Mn5K2As4 in P-4m2 by DFT (r2SCAN) => volume per atom 22.8 Å^3/atom
ULi2F7 in R3m by DFT (r2SCAN) => E_f -3.48 eV atom⁻¹